Crystal  Symmetry  System  Method  Remark  Result
4H-SiC  -  S–B complex (SC–BSi), global-minimum configuration found for each charge state  hybrid DFT (HSE06)  not checked against measurements  shift of the defect formation energy on -1.5% hydrostatic volume change, q = +1, Fermi level pinned at the valence band maximum 48 meV; shift of the defect formation energy on +1.5% hydrostatic volume change, q = +1, Fermi level pinned at the valence band maximum -49 meV; strain-induced shift in formation energy under -2% in-plane biaxial strain on (001), q = +1, EF = E_VBM 209 meV; strain-induced shift in formation energy under +2% in-plane biaxial strain on (001), q = +1, EF = E_VBM -59 meV; change in defect formation energy at -1% strain under uniaxial stress along [100] for charge state +1, most favorable orientation, Fermi level at the VBM 73 meV; change in defect formation energy at +1% strain under uniaxial stress along [100] for charge state +1, most favorable orientation, Fermi level at the VBM -3 meV
cubic BN  F-43m  Si–Si complex (SiB–SiB), global-minimum configuration found for each charge state  hybrid DFT (HSE06)  not checked against measurements  shift of the defect formation energy on -1.5% hydrostatic volume change, q = +1, Fermi level pinned at the valence band maximum 530 meV; shift of the defect formation energy on +1.5% hydrostatic volume change, q = +1, Fermi level pinned at the valence band maximum -514 meV; strain-induced change in formation energy of the defect in charge state +1 with the Fermi level at the valence band maximum, most favourable orientation, (001) biaxial strain of -2% 1131 meV; strain-induced change in formation energy of the defect in charge state +1 with the Fermi level at the valence band maximum, most favourable orientation, (001) biaxial strain of +2% -917 meV; change in defect formation energy at -1% strain under uniaxial stress along [110] for charge state +1, most favorable orientation, Fermi level at the VBM 256 meV; change in defect formation energy at +1% strain under uniaxial stress along [110] for charge state +1, most favorable orientation, Fermi level at the VBM -260 meV